crystal, system, theory, remark, result
(111)-stacked superlattice of perovskite-structured SrZrO₃ and BaZrO₃, "3 and 1 cation planes alternating, σ = 0, space group P21, pseudocubic a ≤ b ≤ c, monodomain, T = 0 K, strain held fixed", DFT-LDA, "not checked against measurements; the cell is polar, so this may be a frozen ferroelectric's response", mean static relative permittivity 35.3; static dielectric constant perpendicular to the layers 37.6; static dielectric constant along a 37.0; static κ along the b axis 34.5; c-axis static dielectric constant 34.5
polar orthorhombic Hf₀.₅Zr₀.₅O₂ (space group Pca2_1) with 6.25% of the cations replaced by Sr and 12.5% by Nb, "cell and ions relaxed to zero stress, single Hf₁₃Zr₁₃Nb₄Sr₂O₆₄ SQS cell", GGA-PBEsol, -, "one third of the trace of the static dielectric tensor at fixed strain 29.0; low-frequency dielectric constant along [100], the long axis, at constant strain 23.6; b-axis static k value at fixed strain 33.4; εc at fixed strain (static, polar axis) 30.1"
"HfO₂ (orthorhombic, Pca21, polar) with 3.12% of the anions replaced by N and 3.12% by H", fully relaxed Hf₃₂O₆₀N₂H₂ supercell, r²SCAN, -, "one third of the trace of the static dielectric tensor at fixed strain 21.3; low-frequency dielectric constant along [100], the long axis, at constant strain 19.2; b-axis static k value at fixed strain 22.4; εc at fixed strain (static, polar axis) 22.4"
perovskite SrZrO₃ with Sr partly replaced by 1 Bi and 1 K in 8 formula units, "0 K clamped monodomain response, lowest-energy atomic arrangement found, zero-stress geometry in P1, axes apc ≤ bpc ≤ cpc", r2SCAN+rVV10 with PBEsol's Born charges and ε∞, "this method missed its lab check; functionals give different space groups; the cell is polar, so this may be a frozen ferroelectric's response", mean static relative permittivity 40.5; static dielectric constant along a 40.4; static κ along the b axis 41.1; c-axis static dielectric constant 40.1
"Al-Mo co-doped m-Hf₀.₅Zr₀.₅O₂ (P21/c), 12.5 cat% Al and 6.25 cat% Mo", "cell and ions relaxed to zero stress, single Hf₁₃Zr₁₃Al₄Mo₂O₆₄ SQS cell", r²SCAN, -, "one third of the trace of the static dielectric tensor at fixed strain 22.3; lowest principal low-frequency permittivity at constant strain, electronic plus ionic 15.8; middle eigenvalue of the static dielectric tensor at fixed strain 21.5; largest principal static dielectric constant at fixed strain 29.7"
rutile-structured TiO₂ with Ti-site co-substitution of 2 In and 1 W per 16-f.u. supercell, "lowest-energy configuration found, relaxed to zero stress, space group P1, ideal rutile axes with a ≤ b, single domain at 0 K and constant strain", DFT-LDA, the same calculation in r2SCAN+rVV10 missed its lab check; the rutile cell can't hold a distortion that may lower it; undoped rutile TiO2 comes out much too soft, mean static relative permittivity 130; static dielectric constant along a 90.8; static κ along the b axis 95.9; c-axis static dielectric constant 203
tetragonal (P42/nmc) Hf₀.₂₅Zr₀.₇₅O₂ doped with 6.25 at.% Ti (cation basis), "cell and ions relaxed to zero stress, single Zr₂₃Hf₇Ti₂O₆₄ SQS cell", r2SCAN+rVV10, "this method missed its lab check; the cell is held, and may deform if free", "one third of the trace of the static dielectric tensor at fixed strain 55.9; lowest principal low-frequency permittivity at constant strain, electronic plus ionic 18.5; middle eigenvalue of the static dielectric tensor at fixed strain 70.5; largest principal static dielectric constant at fixed strain 78.6"
"tetragonal P42/nmc Hf₀.₅Zr₀.₅O₂ with Zn and W substituting 6.25% and 6.25% of the cations, respectively", "cell and ions relaxed to zero stress, single Hf₁₄Zr₁₄Zn₂W₂O₆₄ SQS cell", r²SCAN, "the same calculation in r2SCAN+rVV10 missed its lab check; the tetragonal cell is distorted, and is tetragonal only on average; the cell is held, and may deform if free; linear only in small fields; functionals disagree widely", "one third of the trace of the static dielectric tensor at fixed strain 34.2; lowest principal low-frequency permittivity at constant strain, electronic plus ionic 19.0; middle eigenvalue of the static dielectric tensor at fixed strain 36.0; largest principal static dielectric constant at fixed strain 47.4"
polar orthorhombic HfO₂ (space group Pca2_1) with 6.25% of the cations replaced by Sr and 12.5% by Nb, "cell and ions relaxed to zero stress, single Hf₂₆Nb₄Sr₂O₆₄ SQS cell", r2SCAN+rVV10, -, "one third of the trace of the static dielectric tensor at fixed strain 25.1; low-frequency dielectric constant along [100], the long axis, at constant strain 21.1; b-axis static k value at fixed strain 28.7; εc at fixed strain (static, polar axis) 25.3"
P21/c monoclinic phase of Hf₀.₇₅Zr₀.₂₅O₂ with Ca dopants at 3.12% of cation sites and charge-neutralizing O vacancies at 1.56% of sites, "cell and ions relaxed to zero stress, single Hf₂₃Zr₈CaO₆₃ SQS cell", HSE, -, "one third of the trace of the static dielectric tensor at fixed strain 17.4; lowest principal low-frequency permittivity at constant strain, electronic plus ionic 14.9; middle eigenvalue of the static dielectric tensor at fixed strain 18.1; largest principal static dielectric constant at fixed strain 19.3"
anatase TiO2 with 1 In for Ti and 1 F for O in 16 formula units, "lowest arrangement found, stress-free, space group Pmm2, the ideal anatase cell's axes a ≤ b, single domain at 0 K and fixed strain", DFT-LDA, the same calculation in r2SCAN+rVV10 missed its lab check; functionals disagree over twofold along one direction, mean static relative permittivity 47.0; static dielectric constant along a 45.6; static κ along the b axis 70.2; c-axis static dielectric constant 25.3
t-phase ZrO₂ (P42/nmc) with 6.25% Nd (cation-site basis) and 1.56% compensating O vacancies (O-site basis), "εxx = εyy = -2% referred to the polar phase's (111) plane, this phase's own lowest-energy orientation, one SQS realization, Zr₃₀Nd₂O₆₃", r2SCAN+rVV10, "this method missed its lab check; the tetragonal cell is distorted, and is tetragonal only on average", "one third of the trace of the static dielectric tensor at fixed strain 48.2; static εzz at fixed strain, z along the film normal and the fourfold axis at about 55° to z 70.7; lowest principal low-frequency permittivity at constant strain, electronic plus ionic 24.1; middle eigenvalue of the static dielectric tensor at fixed strain 31.9; largest principal static dielectric constant at fixed strain 88.6"
"carbon-doped HfO₂, monoclinic P21/c polymorph, 3.12% anion-site substitution, 3.12% of O sites vacant as compensation", fully relaxed Hf₃₂C₂O₆₀ supercell, HSE, -, "one third of the trace of the static dielectric tensor at fixed strain 16.9; lowest principal low-frequency permittivity at constant strain, electronic plus ionic 15.0; middle eigenvalue of the static dielectric tensor at fixed strain 17.7; largest principal static dielectric constant at fixed strain 18.1"
m-Hf₀.₅Zr₀.₅O₂ (space group P21/c) with substitutional La at 6.25% and Y at 6.25% of cation sites plus charge-compensating vacancies at 3.12% of O sites, "cell and ions relaxed to zero stress, single Hf₁₄Zr₁₄La₂Y₂O₆₂ SQS cell", r²SCAN, -, "one third of the trace of the static dielectric tensor at fixed strain 20.0; lowest principal low-frequency permittivity at constant strain, electronic plus ionic 17.1; middle eigenvalue of the static dielectric tensor at fixed strain 20.9; largest principal static dielectric constant at fixed strain 22.0"
tetragonal (P42/nmc) ZrO2 with N on 1.56% of the anion sites and Cl on 1.56% of the anion sites, "stress-free, Zr32O62NCl cell", GGA-PBEsol, "the same calculation in r2SCAN+rVV10 missed its lab check; the tetragonal cell is distorted, and is tetragonal only on average; functionals disagree widely", "one third of the trace of the static dielectric tensor at fixed strain 34.6; lowest principal low-frequency permittivity at constant strain, electronic plus ionic 23.6; middle eigenvalue of the static dielectric tensor at fixed strain 37.4; largest principal static dielectric constant at fixed strain 42.6"
polar Pca2₁ phase of HfO₂ with 12.5 cat.% Gd and F on 6.25% of anion sites, "cell and ions relaxed to zero stress, single Hf₂₈Gd₄O₆₀F₄ SQS cell", DFT-LDA, -, "one third of the trace of the static dielectric tensor at fixed strain 20.7; low-frequency dielectric constant along [100], the long axis, at constant strain 18.7; b-axis static k value at fixed strain 22.1; εc at fixed strain (static, polar axis) 21.5"
Hf₀.₂₅Zr₀.₇₅O₂ with the monoclinic P21/c structure and 3.12% cationic substitution by Si, "cell and ions relaxed to zero stress, single Zr₂₄Hf₇SiO₆₄ SQS cell", DFT-LDA, -, "one third of the trace of the static dielectric tensor at fixed strain 18.6; lowest principal low-frequency permittivity at constant strain, electronic plus ionic 15.5; middle eigenvalue of the static dielectric tensor at fixed strain 19.1; largest principal static dielectric constant at fixed strain 21.0"
polar orthorhombic HfO₂ (space group Pca2_1) with 6.25% of the cations replaced by Ca and 6.25% by W, "cell and ions relaxed to zero stress, single Hf₂₈Ca₂W₂O₆₄ SQS cell", DFT-LDA, -, "one third of the trace of the static dielectric tensor at fixed strain 22.4; low-frequency dielectric constant along [100], the long axis, at constant strain 20.1; b-axis static k value at fixed strain 24.8; εc at fixed strain (static, polar axis) 22.2"
"Y-V co-doped m-HfO₂ (P21/c), 9.38 cat% Y and 9.38 cat% V", "cell and ions relaxed to zero stress, single Hf₂₆Y₃V₃O₆₄ SQS cell", GGA-PBEsol, -, "one third of the trace of the static dielectric tensor at fixed strain 22.7; lowest principal low-frequency permittivity at constant strain, electronic plus ionic 17.8; middle eigenvalue of the static dielectric tensor at fixed strain 24.1; largest principal static dielectric constant at fixed strain 26.3"
P21/c monoclinic phase of Hf₀.₂₅Zr₀.₇₅O₂ with Ga dopants at 12.5% of cation sites and charge-neutralizing O vacancies at 3.12% of sites, "cell and ions relaxed to zero stress, single Zr₂₁Hf₇Ga₄O₆₂ SQS cell", r2SCAN+rVV10, -, "one third of the trace of the static dielectric tensor at fixed strain 18.3; lowest principal low-frequency permittivity at constant strain, electronic plus ionic 16.0; middle eigenvalue of the static dielectric tensor at fixed strain 18.6; largest principal static dielectric constant at fixed strain 20.4"
"TiO₂/SnO₂ superlattice (rutile phase, (100) stacking)", "7/1 periodicity in cation planes, lattice fixed at its zero-stress parameters, space group P2/m, directions as in ideal rutile, single domain at T = 0 K", DFT-LDA, the same calculation in r2SCAN+rVV10 missed its lab check; the rutile cell can't hold a distortion that may lower it; functionals disagree on whether it's polar; undoped rutile TiO2 comes out much too soft, mean static relative permittivity 255; static dielectric constant perpendicular to the layers 67.9; static dielectric constant along a 67.9; static κ along the b axis 130; c-axis static dielectric constant 570
m-ZrO₂ (space group P21/c) with substitutional Y at 6.25% of cation sites and Cl at 3.12% of anion sites, "cell and ions relaxed to zero stress, single Zr₃₀Y₂O₆₂Cl₂ SQS cell", GGA-PBEsol, -, "one third of the trace of the static dielectric tensor at fixed strain 21.1; lowest principal low-frequency permittivity at constant strain, electronic plus ionic 17.6; middle eigenvalue of the static dielectric tensor at fixed strain 22.2; largest principal static dielectric constant at fixed strain 23.6"
"HfO₂ (tetragonal, P42/nmc) with [Y] = 12.5% of cation sites, compensating [V_O] = 3.12% of O sites and the dopants filling consecutive cation planes normal to the FE-phase b axis one by one", fully relaxed Hf₂₈Y₄O₆₂ supercell, r2SCAN+rVV10, "this method missed its lab check; the tetragonal cell is distorted, and is tetragonal only on average", "one third of the trace of the static dielectric tensor at fixed strain 25.4; lowest principal low-frequency permittivity at constant strain, electronic plus ionic 22.1; middle eigenvalue of the static dielectric tensor at fixed strain 25.4; largest principal static dielectric constant at fixed strain 28.8"
tetragonal (P42/nmc) Hf₀.₂₅Zr₀.₇₅O₂ doped with 3.12 at.% Ti (cation basis), "cell and ions relaxed to zero stress, single Zr₂₄Hf₇TiO₆₄ SQS cell", HSE, the same calculation in r2SCAN+rVV10 missed its lab check, "one third of the trace of the static dielectric tensor at fixed strain 55.1; lowest principal low-frequency permittivity at constant strain, electronic plus ionic 18.5; middle eigenvalue of the static dielectric tensor at fixed strain 71.9; largest principal static dielectric constant at fixed strain 75.0"